rev-vdW-DF2 run on TiF(ads) → Ti(ads) + F(ads) on γ-TiAl(110) (Al-terminated) finished: transition-state Ti–F bond length for the bond being broken = 3.19 Å, rigid-slab imaginary frequency at the first-order saddle point, given as a positive number = 153 cm⁻¹, q_Bader(ads) at the TS = -0.46 e, ZPVE correction to the forward barrier height = -0.02 eV